trigonal ordered MoSe0.5S1.5 [P3m1]; r²SCAN+D4; shear modulus 37 GPa; Young's modulus 90 GPa
rhombohedral gadolinium bismuth gallium oxide Gd16Bi15GaO48 [R3]; r2SCAN meta-GGA; shear modulus 37 GPa; Young's modulus 95 GPa